Simulation summary

Formula  System  Functional  Remark  Favoured charge state with the Fermi level at the valence band edge of orthorhombic Hf$_{0.5}$Zr$_{0.5}$O$_{2}$ [e]  Favored charge state at E$_{F}$ = E$_{C}$ of orthorhombic Hf$_{0.5}$Zr$_{0.5}$O$_{2}$ [e]
oxygen-vacancy–hydrogen complex near the interface of o-Hf$_{0.5}$Zr$_{0.5}$O$_{2}$(100) grown on a-Al$_{2}$O$_{3}$  a-Al$_{2}$O$_{3}$ side of interface 1, d = 0.7 Å  DFT-r2SCAN  one site in one model; shallow levels aren't counted; the passivant doesn't stay bonded at the defect; its depth differs with its charge  3  1
O vacancy near the interface of orthorhombic Hf$_{0.5}$Zr$_{0.5}$O$_{2}$(100) on amorphous SiO$_{2}$  depth into orthorhombic Hf$_{0.5}$Zr$_{0.5}$O$_{2}$ from interface 1: 3.0 Å  DFT-HSE06  one site in one model; shallow levels aren't counted; a nearby site is lower; a lower state of another sort isn't counted  2  -2